First-principles data

Within PBE, a neutral Si vacancy in CaAl2Si2 (P-3m1) (under +1% of biaxial strain in the (0001) plane, 30-atom cell) is found to have a N(E) within ~0.4 eV of EF of 0.218 states/eV per atom.

Within PBE, trigonal TaYBe2Si2 (P-3m1, No. 164) is found to have a N(E) within ~0.4 eV of EF of 0.215 states/eV per atom.